RPBE at r²SCAN's lattice gives C on N's site next to Mg on B's site in BN [F-43m] (charge -1, C3v symmetry, atom: the defect's C, with 3 B and 1 Mg as neighbours) an ωE (stiffest axis, all other atoms clamped) of 999 cm⁻¹.
HSE06 at r²SCAN's lattice gives a complex of a sulfur substitutional and a sulfur substitutional in cubic diamond (carbon) (charge +2, C3v symmetry, atom: the defect's S with the shorter distance to its nearest C, with 3 C and 1 S as neighbours) an ωE (stiffest axis, all other atoms clamped) of 749 cm⁻¹.
r2SCAN meta-GGA predicts that a complex of a carbon atom occupying an oxygen lattice site and a hafnium atom occupying a zirconium lattice site in monoclinic zirconia (charge +4, at a 3-fold site of O, C1 symmetry, atom: the defect's C, with 2 O and 2 Zr as neighbours) (remark: the structure may be metastable in r2SCAN) has an ωE (stiffest axis, all other atoms clamped) of 1079 cm⁻¹, a middle principal Einstein frequency of the atom with the rest of the lattice held fixed of 977 cm⁻¹ and an Einstein wavenumber along the softest principal axis (all other atoms fixed) of 527 cm⁻¹.
r2SCAN meta-GGA predicts that Si on Y's site next to Si on Y's site in cubic Y2O3 [Ia-3] (charge +2, C1 symmetry, atom: the other of the defect's two Si, with 4 O as neighbours) has an ωE (stiffest axis, all other atoms clamped) of 626 cm⁻¹, a middle principal Einstein frequency of the atom with the rest of the lattice held fixed of 570 cm⁻¹ and an Einstein wavenumber along the softest principal axis (all other atoms fixed) of 557 cm⁻¹.
r2SCAN meta-GGA predicts that a complex of a sodium atom occupying a zinc lattice site and a silicon atom occupying a zinc lattice site in wurtzite zinc oxide (charge +1, C1 symmetry, atom: the defect's Si, with 4 O as neighbours) has an ωE (stiffest axis, all other atoms clamped) of 653 cm⁻¹, a middle principal Einstein frequency of the atom with the rest of the lattice held fixed of 610 cm⁻¹ and an Einstein wavenumber along the softest principal axis (all other atoms fixed) of 604 cm⁻¹.
r2SCAN meta-GGA gives Ti on Mg's site next to interstitial H in MgO [Fm-3m] (charge +1, C3v symmetry, atom: the defect's H, with 1 Ti, 3 Mg and 3 O as neighbours) an ωE (stiffest axis, all other atoms clamped) of 2104 cm⁻¹, a middle principal Einstein frequency of the atom with the rest of the lattice held fixed of 1455 cm⁻¹ and an Einstein wavenumber along the softest principal axis (all other atoms fixed) of 1453 cm⁻¹.
PBEsol at r²SCAN's lattice gives a complex of a boron atom occupying an aluminum lattice site and a vacancy on the aluminum sublattice in 2H-aluminum nitride (charge 0, C1 symmetry, atom: the defect's B, with 4 N as neighbours) (remark: the ground state's spin is unsure) an ωE (stiffest axis, all other atoms clamped) of 722 cm⁻¹.
r2SCAN meta-GGA gives a complex of a fluorine atom occupying a carbon lattice site and the oxygen interstitial in 4H-silicon carbide (4H polytype, charge 0, Cs symmetry, atom: the defect's O, with 2 Si as neighbours) an ωE (stiffest axis, all other atoms clamped) of 896 cm⁻¹, a middle principal Einstein frequency of the atom with the rest of the lattice held fixed of 566 cm⁻¹ and an Einstein wavenumber along the softest principal axis (all other atoms fixed) of 306 cm⁻¹.
r2SCAN meta-GGA gives a carbon atom occupying a sulfur lattice site in 2H-tungsten disulfide [P6_3/mmc] (2H polytype, at the measured lattice, charge -2, C3v symmetry, atom: the defect's C, with 3 W as neighbours) an ωE (stiffest axis, all other atoms clamped) of 637 cm⁻¹, a middle principal Einstein frequency of the atom with the rest of the lattice held fixed of 626 cm⁻¹ and an Einstein wavenumber along the softest principal axis (all other atoms fixed) of 601 cm⁻¹.
r2SCAN meta-GGA predicts that a complex of an aluminum atom occupying a germanium lattice site and the hydrogen interstitial in rutile germanium dioxide (charge 0, C1 symmetry, atom: the defect's Al, with 6 O as neighbours) has an ωE (stiffest axis, all other atoms clamped) of 528 cm⁻¹, a middle principal Einstein frequency of the atom with the rest of the lattice held fixed of 431 cm⁻¹ and an Einstein wavenumber along the softest principal axis (all other atoms fixed) of 397 cm⁻¹.
RPBE at r²SCAN's lattice predicts that a complex of a sulfur atom occupying an oxygen lattice site and an yttrium atom occupying a hafnium lattice site in monoclinic hafnium oxide [P2_1/c] (charge +3, at a 3-fold site of O, C1 symmetry, atom: the defect's S, with 3 O, 3 Hf and 1 Y as neighbours) (remark: the structure may be metastable in r2SCAN; may depend on the cell's size and k-points) has an ωE (stiffest axis, all other atoms clamped) of 469 cm⁻¹.
r2SCAN meta-GGA gives P on S's site in zinc-blende ZnS [F-43m] (charge +3, C1 symmetry, atom: the defect's P, with 2 S and 2 Zn as neighbours) (remark: the defect has a further local mode, which wasn't calculated; the cell may be too small) an ωE (stiffest axis, all other atoms clamped) of 363 cm⁻¹, a middle principal Einstein frequency of the atom with the rest of the lattice held fixed of 327 cm⁻¹ and an Einstein wavenumber along the softest principal axis (all other atoms fixed) of 287 cm⁻¹.